Simulation summary

- monoclinic Mg1 Mn2 O6 W1 (No. 14): r2SCAN+U maximum phonon wavenumber 816 1/cm, average phonon frequency 345 1/cm, first-moment Debye temperature 662 K, largest phonon band gap 55 1/cm, ZPVE 64.2 meV atom⁻¹, mass-specific isochoric heat capacity at 298 K 0.468 J g⁻¹ K⁻¹
- CuGaGeS4 (I-4): r²SCAN maximum phonon wavenumber 407 1/cm, frequency of the uppermost LO branch as q → 0 407 1/cm, average phonon frequency 225 1/cm, first-moment Debye temperature 432 K, largest phonon band gap 46 1/cm, ZPVE 41.9 meV atom⁻¹